## D022 NbAl3 (space group I4/mmm), +2.25% biaxial strain in the (001) plane
LDA results
N(E) within ~0.2 eV of E_F: 0.135 states/eV per atom
strain energy per atom: 15.73 meV per atom
average in-plane normal stress (+ tensile, − compressive): 7.120 GPa

## InCo2CuO4 (space group C2/m)
GGA-PBE results
N(E) within ~0.2 eV of E_F: 0.425 states/eV per atom

## CrNbTa2N4 (space group P3m1), +3.6% biaxial strain in the (0001) plane, other dimensions held
AM05 results
remark: doubtful
N(E) within ~0.2 eV of E_F: 0.500 states/eV per atom
strain energy per atom: 47.80 meV per atom
average in-plane normal stress (+ tensile, − compressive): 16.23 GPa

## NbGe2 (space group I4/mmm), at 9 GPa
LDA results
N(E) within ~0.2 eV of E_F: 0.291 states/eV per atom
mean Fermi speed: 7.232 10⁵ m/s

## rock-salt boron monophosphide
GGA-PBE results
N(E) within ~0.2 eV of E_F: 0.370 states/eV per atom
mean Fermi speed: 11.20 10⁵ m/s
energy relative to zinc blende: 1063 meV per atom

## NbW3 (space group Cmmm)
LDA results
N(E) within ~0.2 eV of E_F: 0.407 states/eV per atom
mean Fermi speed: 7.325 10⁵ m/s

## Hf2P (space group P-62m), +3% biaxial strain in the (0001) plane
r²SCAN results
N(E) within ~0.2 eV of E_F: 0.863 states/eV per atom
strain energy per atom: 22.84 meV per atom
average in-plane normal stress (+ tensile, − compressive): 4.941 GPa

## Hf3Sc (space group P63/mmc)
GGA-PBE results
N(E) within ~0.2 eV of E_F: 0.737 states/eV per atom

## anti-CdI2-type Ti2O (space group P-3m1)
LDA results
N(E) within ~0.2 eV of E_F: 0.363 states/eV per atom
mean Fermi speed: 3.541 10⁵ m/s

## RuCoAg2 (space group Fm-3m)
r²SCAN results
N(E) within ~0.2 eV of E_F: 0.939 states/eV per atom
mean Fermi speed: 3.156 10⁵ m/s
spin polarisation in the vicinity of the Fermi level: -71.74 %
largest single-site spin moment (m_max): 2.149 μB

## WVO5 (space group I4mm)
LDA results
N(E) within ~0.2 eV of E_F: 0.311 states/eV per atom

## In2CTe (space group R3m)
PBEsol+D3(BJ) results
N(E) within ~0.2 eV of E_F: 0.017 states/eV per atom

## Zr2TiPtSi4 (space group Pm), -1% biaxial strain in the (001) plane
GGA-PBEsol results
remark: doubtful: the average over energy may be far from the value at the Fermi level itself, and can even change the other way
N(E) within ~0.2 eV of E_F: 0.474 states/eV per atom

## AuAsO2 (space group R-3m), on the lattice of AuSbO2
GGA-PBEsol results
remark: doubtful
N(E) within ~0.2 eV of E_F: 0.072 states/eV per atom

## BiSrLa (space group Imm2)
PW91 results
N(E) within ~0.2 eV of E_F: 1.130 states/eV per atom

## ordered W0.5Mo0.5 (space group Imma)
GGA-PBE results
N(E) within ~0.2 eV of E_F: 0.535 states/eV per atom
mean Fermi speed: 7.201 10⁵ m/s
free-carrier plasma energy averaged over all directions: 7.604 eV
ρ_0λ averaged over transport directions: 7.476 10⁻¹⁶ Ω m²